Ga6AlPSb6 in Imm2, #44 by HSE → lattice constant a 4.275 Å, lattice constant b 29.94 Å, lattice constant c 6.029 Å, density 5.194 g/cm³, mean distance to the nearest neighbour 2.575 Å, shortest distance from P to its first shell of neighbours 2.401 Å
CaPbSn2Te4 in Imma, #74, Imma atomic arrangement with 46% mixed pairs by mBEEF (remark: doubtful: it includes the strain energy of another functional's geometry) → formation energy -0.65 eV/atom
dolomite CaMgC2O6 in R-3, +1.6% uniaxial strain along [11-20] by GW (G₀W₀@r2SCAN) → calculated band gap 8.68 eV
Fe2AuPdNi4 in P4/mmm by GGA-PBEsol → density of states within about 0.2 eV of the Fermi level 1.004 states/eV per atom, spin polarisation near the Fermi level -69.50 %, largest spin moment on one atom 3.015 μB, magnetocrystalline anisotropy (positive for an easy axis) -0.027 meV/atom, magnetocrystalline anisotropy per volume (positive for an easy axis) -0.363 MJ/m³, orbital moment of the most magnetic element 0.063 μB
monoclinic HfO2 by mBJ (remark: doubtful) → hole mass (harmonic mean over directions) 2.658 m_e
Tl2BaCd2Se4 in C2/m, #12, same cell size and shape as Cs2BaCd2Se4 by HSE → calculated band gap 2.39 eV
MgBi2O4 in C2/m, at 6 GPa by HSE → mean electron effective mass 0.69 m_e
Ga5Al3Se5S3 in P3m1, #156, at 6 GPa by GLLB-SC (remark: doubtful) → mean electron effective mass 0.54 m_e